* O4 Sc1 V1(010) (#13), 15.6 Å thick layer: DFT-HSE06 specific surface energy 0.1 J m⁻²